{"compound": "interstitial hydrogen in low-density amorphous InGaZnO4 (5.53 g/cm³)", "system": "168-atom supercell, sample 6", "method": "HSE06 + transition-state theory with r2SCAN prefactors", "remark": "a learned potential made the glass; the activation energy is too high, to judge by measurements", "log10 of the defect's diffusivity in cm²/s (at 100 °C, Fermi level at the conduction band minimum, with trapping at charge -1)": -19.9, "log10 of the defect's diffusivity in cm²/s (at 200 °C, Fermi level at the conduction band minimum, with trapping at charge -1)": -16.3, "log10 of the defect's diffusivity in cm²/s (at 300 °C, Fermi level at the conduction band minimum, with trapping at charge -1)": -14.0, "log10 of the defect's diffusivity in cm²/s (at 400 °C, Fermi level at the conduction band minimum, with trapping at charge -1)": -12.4}